Simulation summary

AM05 predicts that In2BP3 (space group I-4m2, no. 119) has an average volume per atom of 20.2 Å³ per atom.